First-principles data

r2SCAN+rVV10 with HSE06 band edges predicts that Cmce P(010) on P63/mmc MoSe2(0001) has a valence offset (film less substrate) of 0.87 eV and a conduction offset (film less substrate) of -0.14 eV.
HSE06 + spin-orbit coupling predicts that AlAs1−xSbx (x = 0.625)/GaAs1−xSbx (x = 0.5) (substrate: InP(001)) has an electron barrier from the first layer into the second of -0.383 eV, a hole barrier from the first layer into the second of -0.289 eV, a calculated first layer's gap of 1.414 eV and a calculated second layer's gap of 0.741 eV.